Simulation summary

According to DFT (LDA), MoVSe₄ [P6̄m2, #187] has a maximum local spin moment of 0.313 Bohr magnetons.
According to DFT-HSE06, K₂VBr₃F [Immm, #71] (remark: not the ground state) has a maximum local spin moment of 2.414 Bohr magnetons.